Computed values

r2SCAN gives α-cristobalite GaPO4 a total (electronic + ionic) dielectric constant of 4.7. In the lab, GaPO4 (P3121) shows a static permittivity of 6.6 (along c, constant stress). r2SCAN gives LaRhAsO (P4/nmm) a density of 7.56 g/cm³, an energy above the lowest-energy combination of other phases of -98 meV/atom, an atomization energy per atom of 5.94 eV atom⁻¹ and a density of states at the Fermi level of 0.38 per eV per atom. strained cells' stresses (r2SCAN) predicts that Li3CuS2 (P-4m2) (temperature: 300, bands: hse06, carriers: holes, doping: 19) has a longitudinal modulus M passed to AMSET of 108 GPa. r2SCAN+rVV10 gives Cs2SrHgSb2 (Pmc21) (temperature: 300) a κL along the highest-κ direction at 300 K (r2SCAN, BTE) of 0.66 W m⁻¹ K⁻¹, a κL (avg., isotopically pure, 300 K, r2SCAN-BTE) of 0.49 W m⁻¹ K⁻¹, a mean phonon Γ/ω (r2SCAN+vdW, 300 K) of 4.6 %, a coherence fraction κC/(κP + κC) at 300 K in vdW-corrected r2SCAN of 26 %, a 4ph scattering rate Γ_4ph normalised by the total rate for heat-carrying modes at 300 K (BTE with r2SCAN force constants) of 11 % and a κ-weighted median phonon MFP (r2SCAN, BTE, 300 K) of 12.1 nm. r2SCAN gives KNa2S (P-3m1) a formation enthalpy of -0.88 eV atom⁻¹. r2SCAN+rVV10 predicts that Sn(SO4)Cl2 (P4/n) has a computed direct gap Eg^dir of 3.66 eV. HSE06 predicts that matlockite-type PbBrF has a total (electronic + ionic) dielectric constant of 89.6. r2SCAN+rVV10, for its lowest face predicts that RbZn2Bi2 (I4/mmm) has a surface formation energy per unit area of 0.36 J m-2 and an electron work function of 1.46 eV. r2SCAN predicts that Ta2Re (P-3m1) has a density of 18.20 g/cm³, an atomization energy per atom of 8.11 eV atom⁻¹ and a density of states at the Fermi level of 0.48 per eV per atom. r2SCAN predicts that Ac2OsTe (Fm-3m) has a magnetic moment per atom of 0.00 μB/atom. r2SCAN with independent particles and HSE06's gap, where absorption reaches 1 per μm gives Sr2P2Se6 (P21/c) an optical absorption edge taken at α = 1 μm⁻¹ of 3.38 eV. HSE06 gives KVTeO6 (Pnma) a computed energy gap of 3.48 eV. PBEsol gives Ca5SnSb2 (I4/mcm) a formation enthalpy of -0.90 eV atom⁻¹. r2SCAN predicts that TaNb2GaC2 (P63/mmc) has a magnetic moment per atom of 0.00 μB/atom. r2SCAN+rVV10, for the best-conducting or the mean polarisation predicts that shandite-type Ni3Sn2S2 (R-3m) (remark: above a zero of ε1 at 2.63 eV that is too damped to count) has an energy ħω_pl of the lowest plasma resonance (highest-conductivity or mean polarisation) of 18.60 eV. r2SCAN+rVV10 predicts that KLiMnTe2 (I-4m2) has a mean atomic volume of 28.9 Å3/atom.